DFT results

amorphous HfO2 and amorphous SiO2 between TiN(001) electrodes with 1.7 more O per nm², Ti atom (bonded to 6 N at 1.88 to 2.41 Å; bonded to the added N; 0.3 Å outside the electrode's outer plane against the amorphous HfO2) at interstitial N (2.1 Å into the amorphous HfO2 from the electrode's outer plane) in a stack / r2SCAN ΔSCF (remark: atoms' shifts narrowly missed their lab check; one small model of the interface; includes a wider rearrangement of the stack) / Ti 2p core-level shift relative to the same atom in the defect-free structure: 0.68 eV
amorphous ZrO2 between TiN(001) electrodes with 5.2 more O per nm², Ti atom (bonded to 3 O at 1.92 to 2.08 Å and 4 N at 2.24 to 2.37 Å; bonded to the added O; 0.6 Å outside the electrode's outer plane) at interstitial O (1.7 Å into the amorphous ZrO2 from the electrode's outer plane) in a stack / LAK ΔSCF on r2SCAN geometries (remark: atoms' shifts narrowly missed their lab check; one small model of the interface; includes a wider rearrangement of the stack; atoms move off their sites) / Ti 2p core-level shift relative to the same atom in the defect-free structure: 0.29 eV
rutile TiO2, Mg_Ti defect, charge -2, atom: Ti with 6 O at 1.88 to 2.00 Å, 2.9 Å from the defect / r2SCAN ΔSCF (remark: such values missed their lab check, which had only other elements) / Ti 2p core-level shift relative to the perfect crystal: -0.16 eV / initial-state Ti 2p binding-energy shift with respect to the pristine crystal: -0.21 eV / final-state contribution to the Ti 2p core-level shift relative to the perfect crystal: 0.05 eV
TiN(001)/m-HfO2(010)/TiN(001) stack with 3.7 extra O atoms per nm², Ti atom (bonded to 1 O at 1.96 Å and 5 N at 2.07 to 2.16 Å; 2.0 Å from the defect's centre; in the electrode's outer plane) at an O vacancy (2.0 Å into the monoclinic HfO2(010) from the electrode's outer plane) in a stack / r2SCAN ΔSCF (remark: atoms' shifts narrowly missed their lab check; one small model of the interface; includes a wider rearrangement of the stack; atoms move off their sites; the defect has rebonded away from its first site) / Ti 2p core-level shift relative to the same atom in the defect-free structure: -0.20 eV